First-principles data

We ran PBEsol ΔSCF on r2SCAN+rVV10 geometries on a surface Al atom (bonded to 5 O; 2.2 Å below the surface's top heavy atom) of bare a-Al$_{2}$O$_{3}$ surface (remark: one small patch, and a learned potential made the glass; its calibration, in a metal, may not carry over) and found that its Al 2p3/2 XPS binding energy on the vacuum scale with single-line experimental calibration is 80.13 eV.